Computed values

| Crystal | Space group | System | Functional | Result |
|---|---|---|---|---|
| tetragonal Zr5TcZn4 | No. 123 | - | r2SCAN | average volume per atom 18.3 Å³/atom |
| rhodium diarsenide | No. 14 | - | r2SCAN | bulk modulus K 147 GPa |
| Co<sub>3</sub>CdN | No. 221 | (100) facet | r2SCAN | specific surface energy 1.54 J/m² |
| YMgSb | I4/mmm | - | r²SCAN+rVV10 | average volume per atom 24.8 Å³/atom |
| Y<sub>2</sub>ZrN<sub>3</sub> | No. 164 | - | r2SCAN | crystal density 6.33 g/cm^3; energy above the convex hull of competing phases 6 meV atom⁻¹; atomisation energy per atom 6.69 eV per atom; density of states at the Fermi energy 0.18 per eV per atom |
| Y<sub>4</sub>In<sub>2</sub>O<sub>9</sub> | No. 14 | - | r2SCAN | magnetic moment per atom 0.00 Bohr magnetons per atom |
| SiNF | Pmn21 | - | r²SCAN+rVV10 | ΔH<sub>f</sub> -2.21 eV per atom |
| ZnZr6N3 | P21/m | (30-1) surface | r2SCAN | specific surface energy 1.70 J/m² |